## a-In–Ga–Zn–O with cation ratio In:Ga:Zn = 3:1:2, O atom (bonded to 3 In and 1 Zn; 3.08 Å from the defect) at an O vacancy holding two H (charge 0; as two H on metals; the missing O was bonded to 2 In, 1 Ga and 1 Zn; nearest metals In at 2.0 Å, In at 2.2 Å, Ga at 2.3 Å, Zn at 2.8 Å and Ga at 3.3 Å)
DFT-r2SCAN results
remark: such values missed their lab check; a learned potential made the glass; includes a lasting rearrangement of the glass
¹⁷O C_Q: 2.30 MHz
asymmetry parameter η of the electric field gradient tensor: 0.58